Simulation summary

DFT (PBEsol) run on B20 RuGe (P213), +2% uniaxial strain along [111] finished: lowest optical phonon frequency at Γ (imaginary shown as negative) = 116.5 1/cm
r2SCAN+D3(BJ) run on HfIn3Ti2 (P-3m1) finished: volume = 19.8 Å³ per atom
r2SCAN+D3(BJ) run on NbVO5 (P21/m) finished: highest zone-center phonon frequency of the computed cell = 1005 1/cm, mixing energy relative to V2O5 and Nb2O5 in the P21/m structure = 35.98 meV atom⁻¹
r2SCAN meta-GGA run on PdSbSr (P-6m2) finished: volume = 27.1 Å³ per atom